{"compound": "KCu2NbSe4", "space_group": "Ama2", "method": "r2SCAN", "formation energy [eV/atom]": -0.87}
{"compound": "ScTiO", "space_group": "P3m1", "system": "(01-11) surface", "method": "r2SCAN", "surface energy [J/m2]": 1.28}
{"compound": "L1₂-ordered Pt3Ag", "system": "V_Pt^0, Pt-rich chemical potentials", "method": "r2SCAN+rVV10", "formation energy [eV]": 1.24}
{"compound": "YCu4Zn8", "space_group": "#139", "method": "r2SCAN", "bulk modulus [GPa]": 111}
{"compound": "HfVO4", "space_group": "#12", "method": "r2SCAN+U", "calculated least direct gap [eV]": 1.48}
{"compound": "BaMg8Hg16Cd7S32", "space_group": "#121", "method": "HSEsol", "magnetic moment [μB/atom]": 0.00}
{"compound": "Ba8Pt8WTe7O48", "space_group": "#149", "system": "(11-20) slab", "method": "r2SCAN", "surface energy [J/m2]": 1.62}
{"compound": "Ag2CdSiSe4", "space_group": "I-42m", "method": "r2SCAN+rVV10", "magnetic moment [μB/atom]": 0.00}
{"compound": "half-Heusler FeTiTe", "method": "r2SCAN", "formation energy [eV/atom]": -0.41}
{"compound": "Gd2Ni2Zn", "space_group": "#71", "system": "(001) slab", "method": "r2SCAN", "adsorption energy of H by r2SCAN [eV]": -0.46, "adsorption energy of S by r2SCAN [eV]": -2.61, "adsorption energy of H less that of S by r2SCAN [eV]": 2.15}
{"compound": "monoclinic SrNb2O6", "system": "Al_i", "method": "the study of a defect in HSE06 (with r2SCAN's lattice and size correction)", "defect's deepest level by HSE06, from the nearer band edge [eV]": 0.76}
{"compound": "In2MoO6", "space_group": "#136", "system": "V_O^0", "method": "r2SCAN", "remark": "unsure", "change of the net moment by a vacancy [μB]": 0.00}
{"compound": "Ti4CoBi2", "space_group": "#140", "method": "r2SCAN+rVV10", "bulk modulus [GPa]": 89}
{"compound": "Cu2SnTe2Se", "space_group": "#44", "system": "(010) slab", "method": "r2SCAN+rVV10", "surface energy [J/m2]": 0.42}
{"compound": "alpha-cristobalite SiO2", "system": "(101) slab", "lab value": "SiO2 (amorphous): electron affinity 0.9 eV (298 K), ionisation energy 9.4 eV", "method": "r2SCAN+rVV10", "remark": "about 0.7 eV more on a face of like energy", "semilocal electron affinity [eV]": 2.31, "semilocal ionisation energy [eV]": 8.66}
{"compound": "NaTbO2", "space_group": "#166", "method": "HSE06", "remark": "4f levels left out", "calculated least direct gap [eV]": 5.82}
{"compound": "BiInTe", "space_group": "Pnma", "method": "HSE06 with spin-orbit coupling", "calculated band gap [eV]": 0.51}
{"compound": "Ti2Zn3Al3", "space_group": "Pmmm", "method": "r2SCAN+rVV10", "volume [Å³/atom]": 14.8}
{"compound": "VMnCo4Si2", "space_group": "#166", "method": "r2SCAN", "volume [Å³/atom]": 11.1}
{"compound": "GeI2Cl", "space_group": "#12", "method": "r2SCAN+rVV10", "magnetic moment [μB/atom]": 0.00}
{"compound": "Zr4Sb3", "space_group": "#220", "system": "(321) slab", "method": "r2SCAN", "surface energy [J/m2]": 1.32}
{"compound": "GeSeS", "space_group": "#14", "lab value": "GeSeS (α): density 4 g/cm³", "method": "r2SCAN+D4", "density [g/cm³]": 3.89, "energy above competing phases [meV/atom]": 6}
{"compound": "NaSr3NbO6", "space_group": "#167", "method": "r2SCAN+rVV10", "shear modulus [GPa]": 59, "Young's modulus [GPa]": 149}
{"compound": "LiMgPdSb", "space_group": "F-43m", "system": "(100) surface", "method": "r2SCAN+rVV10", "surface energy [J/m2]": 0.78}
{"compound": "MgZrO3", "space_group": "#161", "system": "Ne_i", "method": "the study of a defect (r2SCAN, against HSE06's band edges)", "defect's formation energy in mid-gap, under the growth that favours it [eV]": 2.54, "interstitial's formation energy in mid-gap, from its element [eV]": 2.54}
{"compound": "Mg3TeSe2", "space_group": "Cmc21", "system": "(110) surface", "method": "r2SCAN+rVV10", "ionization potential [eV]": 6.43}
{"compound": "CaCo3O(PO4)3", "space_group": "#11", "method": "r2SCAN+U", "bulk modulus [GPa]": 103}
{"compound": "Mn3FeGa4", "space_group": "#123", "method": "r2SCAN", "formation energy [eV/atom]": -0.19}
{"compound": "Mg2ZnO3", "space_group": "#164", "method": "the study of doping limits (r2SCAN, against HSE06's band edges)", "n-type doping limit below the conduction-band bottom [eV]": 1.02, "p-type doping limit above the valence-band top [eV]": 0.54, "lower doping limit [eV]": 0.54}
{"compound": "NiSn(BO3)2", "space_group": "#148", "system": "(01-12) slab", "method": "r2SCAN", "surface energy [J/m2]": 1.17}
{"compound": "monoclinic HfO2", "system": "Mg_i", "method": "r2SCAN, against HSE06's band edges", "defect's deepest level, from the nearer band edge [eV]": 0.87}
{"compound": "stannite Cu2CdGeSe4", "lab value": "density 5.707 g/cm³ (stannite, 300 K, X-ray)", "method": "r2SCAN", "density [g/cm³]": 5.65, "energy above competing phases [meV/atom]": 3, "cohesive energy [eV/atom]": 3.27}